| crystal | space group | method | m<sub>e</sub>* [m_0] |
|---|---|---|---|
| ordered AlP<sub>0.25</sub>As<sub>0.75</sub> | P3m1 | GGA-PBEsol | 0.34 |
| Ga2 S1 Se2 | I4<sub>1</sub>md | TASK | 0.57 |
| K1 Li2 Sb1 | Fm-3m | HSE12 | 0.43 |
| Al1 Ge1 P1 | P3m1 | DFT-LDA | 0.35 |